Simulation summary

Task: estimate the DFT (r2SCAN) result for SrCu4SbP2 (P4/mmm, tetragonal).
Answer: Drude plasma frequency 4.45 eV, vF,rms 6.70 ×10⁵ m/s, ρλ 17.2 ×10⁻¹⁶ Ω m², minimum unscreened plasma frequency 3.68 eV, largest principal plasma frequency 4.79 eV and product of resistivity and electron mean free path along the most favourable axis 14.8 ×10⁻¹⁶ Ω m²

Task: estimate the DFT (r2SCAN) result for V5NiRh4 (Pmmm, orthorhombic).
Answer: Drude plasma frequency 3.92 eV, vF,rms 3.08 ×10⁵ m/s, ρλ 10.8 ×10⁻¹⁶ Ω m², minimum unscreened plasma frequency 2.97 eV, largest principal plasma frequency 4.61 eV and product of resistivity and electron mean free path along the most favourable axis 7.97 ×10⁻¹⁶ Ω m²

Q: What does DFT (r2SCAN) give for BaPd3Zn9 (C2/m, monoclinic)?
A: The Drude plasma frequency is 4.35 eV, the vF,rms is 5.62 ×10⁵ m/s, the ρλ is 15.6 ×10⁻¹⁶ Ω m², the minimum unscreened plasma frequency is 4.16 eV, the largest principal plasma frequency is 4.45 eV and the product of resistivity and electron mean free path along the most favourable axis is 15.3 ×10⁻¹⁶ Ω m².

Task: estimate the r2SCAN+rVV10 result for RhAu2Bi8 (C2/m, monoclinic).
Answer: Drude plasma frequency 3.43 eV, vF,rms 5.30 ×10⁵ m/s, ρλ 23.8 ×10⁻¹⁶ Ω m², minimum unscreened plasma frequency 3.20 eV, largest principal plasma frequency 3.69 eV and product of resistivity and electron mean free path along the most favourable axis 21.5 ×10⁻¹⁶ Ω m²